1. LaAgAl2 (space group R-3m): r²SCAN interband ε2 (0.5 eV) 81, interband ε2 (0.75 eV) 44, interband ε2 (1 eV) 32, interband ε2 (1.25 eV) 27, interband ε2 (1.5 eV) 31, interband ε2 (2 eV) 25
2. Sc3AlSe6 (space group Cmc21): r²SCAN nearest neighbours (Al–Se) 2.37 Å, nearest neighbours (Sc–Se) 2.68 Å
3. 6R-PbI2: r2SCAN+rVV10 elastic constant (C11) 25.7 GPa, elastic constant (C12) 10.5 GPa, elastic constant (C13) 9.4 GPa, elastic constant (C33) 19.3 GPa, elastic constant (C44) 5.7 GPa, elastic constant (C14) -0.3 GPa
4. ZrAlBa2S5 (space group Cmc21): r2SCAN+rVV10 quadrupole coupling size (Zr) 8.89 MHz, highest NQR line (Zr) 2.66 MHz
5. RhRuSr2Si2 (space group P-4m2): r²SCAN magnetisation 0.047 T, spin polarisation at Fermi level 23 %
6. Ba2RhZn2 (space group C2/m): r²SCAN reflectance (450 nm) 56 %, reflectance (550 nm) 55 %, reflectance (633 nm) 53 %, reflectance (650 nm) 53 %
7. Y2MgCrO6 (space group P-1): r2SCAN+U field gradient Vzz (Cr) -9.41 ×10²¹ V/m², field gradient's asymmetry (Cr) 0.15, quadrupole coupling size (Cr) 34.1 MHz, highest NQR line (Cr) 17.1 MHz
8. MnRb2I2Cl4 (space group I4/mmm): r2SCAN+U+rVV10 magnetisation 0.13 T
9. Ag3Ca4F12 (space group Im-3): r²SCAN volume 16.1 Å³/atom
10. Pt2Y6Te3S (space group C2/m): r2SCAN+rVV10 states at Fermi level with spin-orbit coupling 0.42 per eV per atom
11. NaLiTlBr3 (space group P21/m): r2SCAN+rVV10 shifted to the HSE06 gap refractive index at 589 nm (at 31° from c) 1.89, refractive index at 589 nm (along b) 1.93, refractive index at 589 nm (at 17° from a) 1.95
12. Au5Mg2Ge (space group Cmmm): r²SCAN interband ε2 (0.5 eV) 97, interband ε2 (0.75 eV) 93, interband ε2 (1 eV) 51, interband ε2 (1.25 eV) 34, interband ε2 (1.5 eV) 28, interband ε2 (2 eV) 15